Simulation summary

(201)-oriented Y₂MgGe₂ surface (P4/mbm, No. 127)
functional: r2SCAN meta-GGA
electron work function: 3.70 eV

(101̄1)-oriented W₂GaC surface (P6₃/mmc, No. 194)
functional: r2SCAN meta-GGA
E_surf: 1.84 J m-2

ZrAuZn₄ (I4̄m2, No. 119)
functional: r2SCAN meta-GGA
E_f: -0.16 eV/atom

Cd₂OSe (I4̄2d, No. 122)
functional: r2SCAN meta-GGA
volume per atom: 21.6 Å³ per atom

ordered Hg₀.₂Cd₀.₈S (R3m, No. 160)
functional: the study of doping limits (r2SCAN+rVV10, against HSE06's band edges)
CBM energy minus n-type Fermi-level pinning energy: -0.40 eV
p-type doping limit above the VBM: 0.14 eV
lower of the n-type and p-type doping limits: -0.40 eV

InSe₃ (P1, No. 1)
functional: r2SCAN+rVV10
volume per atom: 28.9 Å³ per atom

Ce₃In₄Ge (I4/mcm, No. 140)
functional: r2SCAN+rVV10
theoretical Eg: 0.00 eV

(101)-oriented Fe₃CoAl₄ surface (I4/mmm, No. 139)
functional: r2SCAN meta-GGA
E_surf: 2.03 J m-2

Ti₂VC₃ (P3̄m1, No. 164)
functional: r2SCAN, quasi-harmonic to first order
average linear CTE at 300 K (r2SCAN): 6.6 ppm/°C
mean αL (r²SCAN, 300–1000 K): 8.2 ppm/°C
mode-averaged Grüneisen parameter at 300 K calculated with the r²SCAN functional: 1.82
isochoric temperature derivative of pressure at 300 K from r2SCAN: 5.42 MPa/K

Li₁₂Pa₃MoSe₁₆ (P1, No. 1)
functional: r2SCAN meta-GGA
remark: the magnetic order is undecided
magnetic moment: 0.03 μB/atom

Pd₁₃B₂ (P1̄, No. 2), Nᵢ
functional: r2SCAN meta-GGA
N binding energy (one added atom): -1.25 eV
partial atomic volume of a single added N atom: 11.3 Å3
M_tot(host cell + one N atom) − M_tot(host cell): 0.00 Bohr magnetons

Ag₄Sb₂O₅ (Pnna, No. 52)
functional: HSE06 hybrid DFT
volume per atom: 17.4 Å³ per atom